| crystal | case | functional | remark | result |
|---|---|---|---|---|
| fluorinated (-111) surface of monoclinic HfO2 with 18.3 F atoms per nm² | surface O atom (bonded to 3 Hf, and to O of the adsorbate; 3.1 Å below the adsorbate-free surface's top heavy atom) beside adsorbed atomic O, coverage 0.76 per nm² | r²SCAN ΔSCF on r²SCAN+rVV10 geometries | its lab check passed, but had no case like this; the surface is metastable, as it has a lower form; a bond of the surface opens; less sure, as electrons probably drifted into a level that the hole pulls down | EB(O 1s) (adsorbate-free surface E_vac = 0, calibrated to one experimental line) 540.72 eV; O 1s core-level shift with respect to the substrate line 2.88 eV; final-state contribution to the O 1s core-level shift relative to the substrate peak 0.09 eV |
| α-cristobalite SiO2(101) slab with single (Q3) silanols at a coverage of 4.9 nm⁻² | surface O atom (bonded to Si, and to Si of the adsorbate; 0.3 Å below the adsorbate-free surface's top heavy atom) beside the adsorbed product of the step O-SiHMe(OEt)* + O3 → O-SiMe(OEt)(OOOH)* (earlier: SiHMe(OEt)2 binds at O-H and loses OEt as EtOH), coverage 0.61 per nm² | PBEsol ΔSCF on r²SCAN+rVV10 geometries | its lab check passed, but had no case like this; the product may have lower forms | EB(O 1s) (adsorbate-free surface E_vac = 0, calibrated to one experimental line) 538.05 eV; O 1s core-level shift with respect to the substrate line 0.11 eV |